DFT results

compound	space group	theory	remark	ΔHf [eV atom⁻¹]
CsKS	R3̄m, No. 166	mBEEF	-	-1.2
Al₃Ga₂InN₆	Cm, No. 8	PET-OMAD-S (machine-learned potential)	-	-0.9
BiGa₂LaO₆	Imm2, No. 44	WC	doubtful: it includes the strain energy of another functional's geometry	-2.1
AlCu₂InTe₄	I4̄, No. 82	HSE	doubtful: it includes the strain energy of another functional's geometry	-0.5
VPdSi	P63/mmc	vdW-DF-cx	doubtful: it includes the strain energy of another functional's geometry	-0.4
Hg₃MgS₂Te₂	Amm2, No. 38	GGA-PBEsol	-	-0.4
AuRbSSe	Pmc2₁, No. 26	WC	-	-0.6
NaP₂RbZn₂	P4mm, No. 99	r2SCAN+D4	-	-0.5
BrC₃N	P2₁/m, No. 11	DFT-LDA	doubtful: it relaxed to a cell whose proportions differ from the given one's by over 8%	0.8
In5AlSb5As	P3m1	GGA-PBEsol	-	-0.1
Al₂CoCu	Cmme, No. 67	r²SCAN	-	-0.4
HfPt₄Se₉Te	P3m1, No. 156	rMS-RPBEl	doubtful: it includes the strain energy of another functional's geometry	-0.5
AsBaISr	R3m, No. 160	HSE	-	-1.7
AgPt₃	P6̄m2, No. 187	PET-MAD-S 1.6 (machine-learned potential)	-	0.0
Y2Pd2CdHgGe4	C222	HSE	-	-0.6
BeCd₄Se₆Zn	Cm, No. 8	HSE	-	-0.8
Ge₂Mo₂SiTi₃W	Amm2, No. 38	r²SCAN	-	-0.5
GeNbY	P4/nmm, No. 129	vdW-DF3-opt2	-	-0.7
CoIrLaTi₂	Cmcm, No. 63	GGA-PBEsol	-	-0.5
P₂SeY₃	Immm, No. 71	HSE	-	-2.0
Mg2CdZnO4	P-42m	SevenNet-0 (machine-learned potential)	-	-1.9
AlInTe₂	I222, No. 23	MS0	-	-0.2
Mg2SnZnO4	Pmm2	RPA@r2SCAN	doubtful: it includes the strain energy of another functional's geometry	-2.0
Co₃GaMn₂	Cmmm, No. 65	GGA-PBEsol	-	-0.1
CrCuGa₂Rh₄	P4/mmm, No. 123	PET-OMat-S (machine-learned potential)	-	-0.4
As₈GeSe₈Sn₇	P2, No. 3	PET-OMat-S+D3(BJ) (machine-learned potential)	-	-0.1
AlMoPtTi	Pmmm, No. 47	DFT-LDA	doubtful: it includes the strain energy of another functional's geometry	-0.7
CaGeC	P4/nmm	r²SCAN	-	0.1
GaZr₃	Pm3̄n, No. 223	PET-OMAD-S (machine-learned potential)	-	-0.3
TaNi6Ga	P-6m2	HSE	doubtful: it includes the strain energy of another functional's geometry	-0.2
Au₂BeSe₄Si	I4̄2m, No. 121	r²SCAN	-	-0.3
Cd₂Hg₂SeTe₃	Pmm2, No. 25	rev-vdW-DF2	-	-0.3